Compound  Space group  Method  Energy of mixing from La2OSe2 and La2OS2 in the P21/c structure [meV/atom]
La$_{8}$O$_{4}$SeS$_{7}$  P1  GGA-PBEsol  4.478